DFT results

low-density amorphous InGaZnO4 (5.24 g/cm³), O atom (bonded to 2 In, 1 Ga and 1 Zn; 3.71 Å from the defect) at an O vacancy (charge 0; the missing O was bonded to 2 In and 2 Zn; nearest metals In at 1.5 Å, Zn at 2.3 Å, In at 2.3 Å, Zn at 3.3 Å and Ga at 3.4 Å) by r²SCAN (remark: such values missed their lab check; a learned potential made the glass; the sign means little, as η is near 1) -> ¹⁷O C_Q -1.58 MHz, quadrupole asymmetry parameter η 0.94